Computed values

Within DD-PBE0, an O vacancy holding two H in amorphous Ga-Zn oxide (Ga:Zn = 1:5) (site-averaged) (remark: a learned potential made the glass; not checked against measurements) is found to have a transition level below conduction band (+2/0) of 0.47 eV and a transition level below conduction band (+2/0, after any downhill hop at each charge) of 0.49 eV.

Within DD-PBE0, O-site vacancy in amorphous quaternary In–Ga–Zn–O, In:Ga:Zn = 5:1:3 (mean over samples) (remark: a learned potential made the glass; not checked against measurements; some of its traps are shallow in r2SCAN, and may ionise in a larger cell) is found to have a transition level below conduction band (+2/0, between each charge's most stable site) of -0.19 eV.

interstitial H in amorphous In-Al-Zn oxide (In:Al:Zn = 3:1:2) (154-atom sample no. 1) was studied in r²SCAN (remark: a learned potential made the glass; not checked against measurements; the RPA puts such levels lower in energy), where its transition level below conduction band (+1/-1, between each charge's most stable site, counting only the hydride at -1) equals -1.05 eV and its transition level below conduction band (+1/-1, between each charge's most stable site) equals -0.73 eV.

Within r²SCAN, amorphous indium gallium zinc oxide (In:Ga:Zn = 2:1:2 in atomic ratio) with interstitial oxygen (at a site where it rests at charge 0 as a peroxide ion, with O bonded to Zn at 2.10 Å, In at 2.20 Å, In at 2.23 Å, and O bonded to In at 2.30 Å, In at 2.41 Å, In at 2.44 Å) (remark: a learned potential made the glass; not checked against measurements, and a related check on crystals missed; a single hole may be bound too weakly; one site in one model) is found to have a transition level below conduction band (0/-1) of 0.59 eV, a transition level below conduction band (-1/-2) of 0.86 eV, a transition level above valence band (0/-1) of 0.68 eV and a transition level above valence band (-1/-2) of 0.42 eV.